CaLa2Cu2O6 (I4/mmm) by r2SCAN -> percent change of axes for 1 percent of volume (a) 0.29, percent change of axes for 1 percent of volume (c) 0.42
CeOsSi (P4/nmm) by r2SCAN -> percent change of axes for 1 percent of volume (a) 0.21, percent change of axes for 1 percent of volume (c) 0.59
Sr6Ni5O15 (R32) by r²SCAN+U -> percent change of axes for 1 percent of volume (a) 0.39, percent change of axes for 1 percent of volume (c) 0.22
Sr6CaHfB6O18 (R-3, rhombohedral) by r2SCAN -> percent change of axes for 1 percent of volume (a) 0.39, percent change of axes for 1 percent of volume (c) 0.21
Rh2SrB2 (Fddd, orthorhombic) by r2SCAN -> percent change of axes for 1 percent of volume (a) 0.39, percent change of axes for 1 percent of volume (b) 0.28, percent change of axes for 1 percent of volume (c) 0.33
Sr2Sc2(B2O5)(BO3)2 (P-1) by r2SCAN -> percent change of axes for 1 percent of volume (a) 0.19, percent change of axes for 1 percent of volume (b) 0.24, percent change of axes for 1 percent of volume (c) 0.38
Zr5Sn3Si (P63/mcm) by r2SCAN -> percent change of axes for 1 percent of volume (a) 0.31, percent change of axes for 1 percent of volume (c) 0.37
cadmium(II) chromate (Cmcm, orthorhombic) by r2SCAN -> percent change of axes for 1 percent of volume (a) 0.01, percent change of axes for 1 percent of volume (b) 0.59, percent change of axes for 1 percent of volume (c) 0.40
orthorhombic iron disilicide by r2SCAN -> percent change of axes for 1 percent of volume (a) 0.39, percent change of axes for 1 percent of volume (b) 0.29, percent change of axes for 1 percent of volume (c) 0.32
BaSnF6 (R-3) by r2SCAN -> percent change of axes for 1 percent of volume (a) 0.36, percent change of axes for 1 percent of volume (c) 0.28
SrMg2Bi2 (P-3m1) by r²SCAN+rVV10 -> percent change of axes for 1 percent of volume (a) 0.31, percent change of axes for 1 percent of volume (c) 0.37
MgTe2O5 (Pbcn) by r2SCAN -> percent change of axes for 1 percent of volume (a) 0.31, percent change of axes for 1 percent of volume (b) 0.33, percent change of axes for 1 percent of volume (c) 0.36
CaAg2 (Imma) by r2SCAN -> percent change of axes for 1 percent of volume (a) 0.27, percent change of axes for 1 percent of volume (b) 0.53, percent change of axes for 1 percent of volume (c) 0.20
Al5Fe2 (P63/mmc, hexagonal) by r2SCAN -> percent change of axes for 1 percent of volume (a) 0.33, percent change of axes for 1 percent of volume (c) 0.34
La3Ni4Ge4 (Immm) by r2SCAN -> percent change of axes for 1 percent of volume (a) 0.42, percent change of axes for 1 percent of volume (b) 0.29, percent change of axes for 1 percent of volume (c) 0.28
MgCN2 (R-3m) by r2SCAN -> percent change of axes for 1 percent of volume (a) 0.45, percent change of axes for 1 percent of volume (c) 0.11
BaCuSe2O6 (C2/c, monoclinic) by r2SCAN -> percent change of axes for 1 percent of volume (a) 0.68, percent change of axes for 1 percent of volume (b) 0.22, percent change of axes for 1 percent of volume (c) 0.09
Sc4O (Cmce, orthorhombic) by r2SCAN -> percent change of axes for 1 percent of volume (a) 0.31, percent change of axes for 1 percent of volume (b) 0.36, percent change of axes for 1 percent of volume (c) 0.33
Ti3RuO8 (Immm) by r2SCAN (remark: In frozen waves, with the same functional and other k-points, the mode nearest to the one at 33i cm⁻¹ lies at 15i, so that frequency is doubtful) -> percent change of axes for 1 percent of volume (a) 0.23, percent change of axes for 1 percent of volume (b) 0.39, percent change of axes for 1 percent of volume (c) 0.38
Co2B (I4/mcm) by r2SCAN -> percent change of axes for 1 percent of volume (a) 0.30, percent change of axes for 1 percent of volume (c) 0.40
GaV3C (Cmcm, orthorhombic) by r2SCAN -> percent change of axes for 1 percent of volume (a) 0.26, percent change of axes for 1 percent of volume (b) 0.49, percent change of axes for 1 percent of volume (c) 0.24
MoV2O8 (Cmm2, orthorhombic) by r²SCAN+rVV10 -> percent change of axes for 1 percent of volume (a) 0.06, percent change of axes for 1 percent of volume (b) 0.05, percent change of axes for 1 percent of volume (c) 0.89
alpha-titanium by r2SCAN -> percent change of axes for 1 percent of volume (a) 0.33, percent change of axes for 1 percent of volume (c) 0.33
BaZnBe2B2O6F2 (P-3, trigonal) by r2SCAN -> percent change of axes for 1 percent of volume (a) 0.12, percent change of axes for 1 percent of volume (c) 0.76
distorted 1T-niobium(IV) telluride by r²SCAN+rVV10 -> percent change of axes for 1 percent of volume (a) 0.53, percent change of axes for 1 percent of volume (b) 0.17, percent change of axes for 1 percent of volume (c) 0.46
La6IrO12 (R-3) by r2SCAN -> percent change of axes for 1 percent of volume (a) 0.33, percent change of axes for 1 percent of volume (c) 0.35
SrNi2Si (Pmmn) by r2SCAN -> percent change of axes for 1 percent of volume (a) 0.22, percent change of axes for 1 percent of volume (b) 0.33, percent change of axes for 1 percent of volume (c) 0.46
AISe (R-3m, rhombohedral) by r2SCAN -> percent change of axes for 1 percent of volume (a) 0.29, percent change of axes for 1 percent of volume (c) 0.42
Fe4GaAl5 (Pmmm) by r2SCAN -> percent change of axes for 1 percent of volume (a) 0.21, percent change of axes for 1 percent of volume (b) 0.62, percent change of axes for 1 percent of volume (c) 0.16
aluminium orthovanadate (P-1, triclinic) by r2SCAN -> percent change of axes for 1 percent of volume (a) 0.31, percent change of axes for 1 percent of volume (b) 0.29, percent change of axes for 1 percent of volume (c) 0.45
orthorhombic lanthanum titanium trioxide (Pnma, orthorhombic) by r²SCAN+U -> percent change of axes for 1 percent of volume (a) 0.53, percent change of axes for 1 percent of volume (b) 0.30, percent change of axes for 1 percent of volume (c) 0.18
Ba3MnNb2O9 (P-3m1) by r²SCAN+U -> percent change of axes for 1 percent of volume (a) 0.33, percent change of axes for 1 percent of volume (c) 0.33